According to transition-state theory with Eckart tunneling on r2SCAN-D4//ωB97X-D3(BJ), the gas-phase protolysis Ru(Me-amd)2(CO)2 + CH3CH(CH3)OH → Ru(CH3CH(CH3)O)(Me-amd)(CO)2 + HMe-amd (HMe-amd: N,N'-dimethylacetamidine, Me-amd: N,N'-dimethylacetamidinate) (remark: the same calculation in ωB97M-V missed its lab check on rates) has a log10 of the rate constant in cm³ molecule⁻¹ s⁻¹ (100 °C, high-pressure limit) of -21.7, a log10 of the rate constant in cm³ molecule⁻¹ s⁻¹ (200 °C, high-pressure limit) of -19.2, a log10 of the rate constant in cm³ molecule⁻¹ s⁻¹ (300 °C, high-pressure limit) of -18.5 and a log10 of the rate constant in cm³ molecule⁻¹ s⁻¹ (400 °C, high-pressure limit) of -18.2.